cubic GaP (gallium monophosphide) (F4̄3m), As on Ga's site at the P core of the perfect 60° dislocation, Burgers vector 1/2⟨110⟩, line along ⟨110⟩, glide plane (111), core structure: glide set, with a 5/7 ring and a single period, one defect per 15.4 Å of line by DFT-r2SCAN => shortest interatomic distance from As in the bulk crystal (charge state +1) 2.44 Å, Löwdin charge of As in the bulk, charge state +1 0.32 e, Hirshfeld magnetic moment of As in the bulk in charge state +1 0.10 Bohr magnetons